Computed values

Calculations on the V_La-F_O complex in hexagonal La2O3 (charge -3, spin 1/2, on the O site with 4 La at a mean 2.39 Å, about Cs symmetry, nucleus: La with 7 O at 2.37 to 2.80 Å, 3.86 Å from the atom with the most spin) with PBEsol on HSE06 geometries (remark: hardly checked against measurements for such a metal; the orbital term is left out, and may be large; the isotropic part lacks core polarization) yield an isotropic ¹³⁹La hyperfine coupling a of -1.20 MHz and an axial ¹³⁹La hyperfine coupling b (A∥ = a + 2b) of 4.42 MHz.